Calculations on a Ga atom (neighbours O at 1.83, 1.83, 1.84 and 1.85 Å; nearest metal Ga at 3.03 Å; 2.19 Å from the defect) at an O vacancy (charge +2; the missing O was bonded to 3 Ga; nearest metals Ga at 2.0 Å, Ga at 2.2 Å, Ga at 2.2 Å, Ga at 3.1 Å and Ga at 3.6 Å) in non-crystalline Ga-Zn oxide of metal composition Ga:Zn = 5:1 with DFT-r2SCAN (remark: such values missed their lab check; a learned potential made the glass) yield a quadrupole coupling C_Q of ⁷¹Ga of 19.8 MHz and a field-gradient asymmetry η of 0.26.
Calculations on a Ga atom (with a share of the trapped electrons; neighbours O at 1.88, 1.90 and 1.91 Å; nearest metal Ga at 2.41 Å; 4.21 Å from the defect) at interstitial H (charge -1; as a hydroxyl; nearest metals Zn at 2.2 Å, Zn at 2.5 Å, Ga at 2.7 Å, Ga at 2.8 Å and Ga at 3.0 Å) in non-crystalline Ga-Zn oxide of metal composition Ga:Zn = 1:1 with HSE06 on r²SCAN geometries (remark: such values missed their lab check; a learned potential made the glass; metals trap two of the electrons) yield a quadrupole coupling C_Q of ⁷¹Ga of -24.3 MHz and a field-gradient asymmetry η of 0.28.